DFT results

r²SCAN+rVV10 run on P4/mbm Mo3B2(100)/Pnma SrHfO3(001) interface (remark: this method failed a lab check: work of separation) finished: work of separation W_sep = 1.85 J/m²
r²SCAN+rVV10 with HSE06 band edges run on Pnma Ni2Si(100)/F-43m BAs(110) (remark: this method failed a lab check: a barrier's change between two metals on one substrate) finished: φBn = 1.34 eV, φBp = 0.412 eV